DFT results

Task: estimate the HSEsol result for AgPS2 (P4mm).
Answer: volume 17.9 Å³/atom

Task: estimate the MACE-MPA-0+D3(BJ) (machine-learned potential) result for As6S2Te7 (C2/m).
Answer: energy of formation -0.04 eV/atom

Q: What does SevenNet-l3i5 (machine-learned potential) give for NiFe3Co4 (P-4m2)?
A: The bulk modulus is 198 GPa.

Task: estimate the SevenNet-0 (machine-learned potential) result for ordered LaSb0.8As0.2 (Immm).
Answer: energy of formation -1.33 eV/atom

Q: What does WC give for Ru2B3 (P63/mmc)?
A: The density of states within about 0.2 eV of the Fermi level is 0.206 states/eV per atom.

Q: What does LC-ωPBE give for C3H3BrN2Se3 (P21/m)?
A: The theoretical smallest direct gap is 6.980 eV.

Task: estimate the DFT-LDA result for AlPtPdHf (F-43m).
Answer: energy of formation -0.97 eV/atom

Task: estimate the EAM (force field) result for CuCo3 (P63/mmc).
Answer: lowest optical phonon at the zone centre (negative if imaginary) 125.1 cm⁻¹

Q: What does WC give for AuCoCaSi2 (I-4m2)?
A: The net moment is 0.21 μB/atom.

Task: estimate the PBEsol+DMFT result for TaPdF6 (Fm-3m) (P = 4 GPa).
Answer: largest lasting moment of a d shell in the paramagnet 0.963 μB and largest instantaneous moment of a d shell 1.006 μB

Task: estimate the r²SCAN+D3(BJ) result for K2SI3Br3 (Fmm2) (+1.6% (001) biaxial strain).
Answer: mean electron mass 0.32 m_e

Task: estimate the r²SCAN result for PbSnMo6 (Pm-3).
Answer: density of states within about 0.2 eV of the Fermi level 0.553 states/eV per atom